DFT results

crystal & system & functional & remark & result \\
\hline
clean Ir(111) & reaction Ru(EtCp)2 → Ru(EtCp)* + EtCp* (Ru(EtCp)2 = bis(ethylcyclopentadienyl)ruthenium) at a full inhibitor layer of aniline (bound by aniline → aniline*; 1.3 per nm²), less one molecule per cell,, slab cell with a surface area of 1.59 nm² & rev-vdW-DF2//r²SCAN+rVV10 & not checked against measurements & energy change of reaction from isolated reactants to adsorbed products -2.62 eV \\
TiN(111), with a full layer of O in the places of the next N, and H on one O in three, carrying the product of Ru(chd)(CO)3 → Ru(chd)(CO)2* + CO & reaction Ru(chd)(CO)2* + H2 → Ru(chd)(CO)(H2)* + CO, slab cell with a surface area of 0.93 nm² & optB88-vdW//r²SCAN+rVV10 & not checked against measurements & energy change of reaction from isolated reactants to adsorbed products 1.21 eV; ΔE, separated reactants → separated products 1.53 eV; gaseous product desorption energy 0.31 eV \\
dried a-SiO2 with strained, exposed Si sites and 1.4 free OH/nm² & reaction Ru(EtCp)2 → RuC14H17* + H* (Ru(EtCp)2 = bis(ethylcyclopentadienyl)ruthenium) at a full inhibitor layer of aniline (bound by aniline → C6H6N* + H*; 1.4 per nm²), less one molecule per cell,, slab cell with a surface area of 1.45 nm² & optB88-vdW//r²SCAN+rVV10 & not checked against measurements; one patch of a glass that a learned potential made; the slab has a lower form & energy change of reaction from isolated reactants to adsorbed products -2.23 eV \\
a-HfO2 with an OH site density of 6.7 sites/nm² & reaction O-H* + HfCp(NMe2)3 → O-Hf(C5H5)(NMe2)2* + HNMe2 (HfCp(NMe2)3 = (cyclopentadienyl)tris(dimethylamido)hafnium) at a full inhibitor layer of 1-octanethiol (bound by OctSH + OH* → C8H17S* + H2O; 4.2 per nm²), less one molecule per cell,, slab cell with a surface area of 1.19 nm² & rev-vdW-DF2//r²SCAN+rVV10 & not checked against measurements; a spectator ligand has slipped on or left its metal; a surface atom is drawn up, over an unknown barrier; one patch of a glass that a learned potential made & energy change of reaction from isolated reactants to adsorbed products 0.97 eV \\
amorphous MoO3 with 4.1 OH per nm² (a model of molybdenum's native oxide) & reaction O-H* + Ru(tmm)(CO)3 → O-Ru(CO)3(tmm·H)* (Ru(tmm)(CO)3 = tricarbonyl(trimethylenemethane)ruthenium) at a full inhibitor layer of aniline (bound by aniline + OH* → C6H6N* + H2O; 2.7 per nm²), less one molecule per cell,, 1.46 nm² cell & r²SCAN+rVV10 & not checked against measurements; a structure isn't fully relaxed; one patch of a glass that a learned potential made & energy change of reaction from isolated reactants to adsorbed products -0.62 eV \\
a-Al2O3 with an OH site density of 7.2 sites/nm² & reaction O-H* + Ru(dmpd)2 → O-Ru(dmpd)* + Hdmpd (Ru(dmpd)2 = bis(2,4-dimethylpentadienyl)ruthenium), slab cell with a surface area of 2.22 nm² & ωB97M-V//r²SCAN+rVV10 & not checked against measurements; one patch of a glass that a learned potential made; the slab has a lower form & energy change of reaction from isolated reactants to adsorbed products -0.42 eV; ΔE, separated reactants → separated products 0.36 eV; gaseous product desorption energy 0.78 eV \\
bare W(110) & reaction [C8H17S]* + MoCl5 → Cl* + [C8H17S]MoCl4* at a full inhibitor layer of 1-octanethiol (bound by OctSH → C8H17S* + ½ H2; 6.1 per nm²), less one molecule per cell,, 1.48 nm² cell & optB88-vdW//r²SCAN+rVV10 & not checked against measurements & energy change of reaction from isolated reactants to adsorbed products -3.26 eV \\
bare Cu(111) & reaction Ru(tmm)(CO)3 → Ru(tmm)(CO)2* + CO* (Ru(tmm)(CO)3 = tricarbonyl(trimethylenemethane)ruthenium) at a full inhibitor layer of (dimethylamino)dimethyl(octyl)silane (bound by SiMe2(nOct)(NMe2) → SiC12H28N* + ½ H2; 1.3 per nm²), 1.48 nm² cell & rev-vdW-DF2//r²SCAN+rVV10 & not checked against measurements; the inhibitors move aside, over an unknown barrier & energy change of reaction from isolated reactants to adsorbed products -0.46 eV \\